DFT results

Crystal, Symmetry, Method, Result
BaHf4S8, "R3m, No. 160", r2SCAN meta-GGA, net spin moment 0.00 μB/atom
K6CdO4, "P63mc, No. 186", r2SCAN meta-GGA, cell volume per atom 19.5 Å3/atom